formula, space group, theory, result
Ta3Al2N, P4132, r2SCAN, electric field gradient V_zz at Ta 24.6 ×10²¹ V/m²; asymmetry parameter of the electric field gradient at Ta 0.34; magnitude of the Ta quadrupole coupling constant 1885 MHz; highest Ta NQR frequency 399 MHz; electric field gradient V_zz at Al -1.00 ×10²¹ V/m²; asymmetry parameter of the electric field gradient at Al 0.00
Cs₂Rb₄Be₂O₅, "C2/m, no. 12", r2SCAN, electric field gradient V_zz at Cs 14.3 ×10²¹ V/m²; asymmetry parameter of the electric field gradient at Cs 0.65; magnitude of the Cs quadrupole coupling constant 1.18 MHz; highest Cs NQR frequency 0.243 MHz; electric field gradient V_zz at Be 1.20 ×10²¹ V/m²; asymmetry parameter of the electric field gradient at Be 0.20
Ca3YGa4, P4/mmm, r2SCAN, electric field gradient V_zz at Y 3.14 ×10²¹ V/m²; asymmetry parameter of the electric field gradient at Y 0.00
Tl2(SeH)Cl, P21/m, r²SCAN+rVV10, electric field gradient V_zz at Cl 1.60 ×10²¹ V/m²; asymmetry parameter of the electric field gradient at Cl 0.49; magnitude of the Cl quadrupole coupling constant 3.15 MHz; highest Cl NQR frequency 1.64 MHz
Cd(NH3)2F2, C2/m, r²SCAN+rVV10, electric field gradient V_zz at F -3.31 ×10²¹ V/m²; asymmetry parameter of the electric field gradient at F 0.66
HfZr4Ru, C2/m, r2SCAN, electric field gradient V_zz at Hf -6.96 ×10²¹ V/m²; asymmetry parameter of the electric field gradient at Hf 0.80; magnitude of the Hf quadrupole coupling constant 567 MHz; highest Hf NQR frequency 113 MHz; electric field gradient V_zz at Ru 6.14 ×10²¹ V/m²; asymmetry parameter of the electric field gradient at Ru 0.08
LaNiCN, "P4/nmm, no. 129", r2SCAN, electric field gradient V_zz at La 0.12 ×10²¹ V/m²; asymmetry parameter of the electric field gradient at La 0.00; magnitude of the La quadrupole coupling constant 0.579 MHz; highest La NQR frequency 0.124 MHz; electric field gradient V_zz at Ni -2.47 ×10²¹ V/m²; asymmetry parameter of the electric field gradient at Ni 0.00
Rb₂Ag₂GeSe₄, "Fddd, no. 70", r²SCAN+rVV10, electric field gradient V_zz at Ge -0.95 ×10²¹ V/m²; asymmetry parameter of the electric field gradient at Ge 0.45; magnitude of the Ge quadrupole coupling constant 4.52 MHz; highest Ge NQR frequency 0.742 MHz; electric field gradient V_zz at Se 30.6 ×10²¹ V/m²; asymmetry parameter of the electric field gradient at Se 0.77
cubic dipotassium hexafluoromanganate, -, r²SCAN+U, electric field gradient V_zz at K 0.00 ×10²¹ V/m²; electric field gradient V_zz at Mn 0.00 ×10²¹ V/m²; electric field gradient V_zz at F 12.4 ×10²¹ V/m²; asymmetry parameter of the electric field gradient at F 0.00
C₃H₅KN₂O₅, "Pnnm, no. 58", r²SCAN+rVV10, electric field gradient V_zz at K -1.66 ×10²¹ V/m²; asymmetry parameter of the electric field gradient at K 0.66; magnitude of the K quadrupole coupling constant 2.43 MHz; highest K NQR frequency 1.30 MHz
YV6Sn4Ge2, P6/mmm, r2SCAN, electric field gradient V_zz at Ge -12.6 ×10²¹ V/m²; asymmetry parameter of the electric field gradient at Ge 0.00; magnitude of the Ge quadrupole coupling constant 59.6 MHz; highest Ge NQR frequency 9.94 MHz
La₂Pd₄Pt₂P, "I4/mmm, no. 139", r2SCAN, electric field gradient V_zz at La 4.04 ×10²¹ V/m²; asymmetry parameter of the electric field gradient at La 0.00; magnitude of the La quadrupole coupling constant 20.1 MHz; highest La NQR frequency 4.31 MHz; electric field gradient V_zz at P 1.14 ×10²¹ V/m²; asymmetry parameter of the electric field gradient at P 0.00
K₅AgP₂, "P6₃/mmc, no. 194", r²SCAN+rVV10, electric field gradient V_zz at Ag -25.4 ×10²¹ V/m²; asymmetry parameter of the electric field gradient at Ag 0.00; electric field gradient V_zz at P 2.05 ×10²¹ V/m²; asymmetry parameter of the electric field gradient at P 0.00
Ba₆RhAu₂, "P2₁/c, no. 14", r2SCAN, electric field gradient V_zz at Rh -2.31 ×10²¹ V/m²; asymmetry parameter of the electric field gradient at Rh 0.65
C6H4Cl2N2NiO, P2/c, r²SCAN+rVV10, electric field gradient V_zz at Ni 1.02 ×10²¹ V/m²; asymmetry parameter of the electric field gradient at Ni 0.91; magnitude of the Ni quadrupole coupling constant 4.01 MHz; highest Ni NQR frequency 2.26 MHz; electric field gradient V_zz at O 19.7 ×10²¹ V/m²; asymmetry parameter of the electric field gradient at O 0.33
Sr₃YFeO₆, "R3̄c, no. 167", r²SCAN+U, electric field gradient V_zz at Y -17.4 ×10²¹ V/m²; asymmetry parameter of the electric field gradient at Y 0.00; electric field gradient V_zz at O 2.32 ×10²¹ V/m²; asymmetry parameter of the electric field gradient at O 0.55; magnitude of the O quadrupole coupling constant 1.44 MHz; highest O NQR frequency 0.410 MHz